With PBEsol, we obtain for ZrGe (space group Pnma) an atomic volume of 18.3 A^3/atom.

With revPBE, we obtain for MoWS₂Se₂ (space group Pm) ((001) biaxial strain, ε = -4.5%) a hole effective mass (harmonic mean over directions) of 1.065 mₑ.